Calculated properties

compound  symmetry  case  functional  lowest zone-center optical phonon frequency (negative if imaginary) [cm-1]
delafossite ScCuO2  R-3m  +1% biaxial strain in the (11-20) plane  optB88-vdW  128.6
monoclinic Au2NiF8  C2/m, #12  -  rVV10  13.14
tetragonal ordered Ca2Sb0.5As0.5  P4/mmm, #123  -  PET-OMat-S (machine-learned potential)  93.59
trigonal ZnCaLiF6  P312, #149  at the lattice parameters of LiSrZnF6  PET-MAD-S 1.6 (machine-learned potential)  141.5
rhombohedral NiF3  R-3c, #167  -  BLYP  -409.5
stannite SnZnCu2Se4  -  under biaxial strain of -2% in the (110) plane  r2SCAN meta-GGA  55.98
tetragonal RbCl2  I4/mmm, #139  -  PET-OMAD-S (machine-learned potential)  24.29
tetragonal GaTlCu2Se4  I-42m, #121  -  DFT (PBEsol)  47.72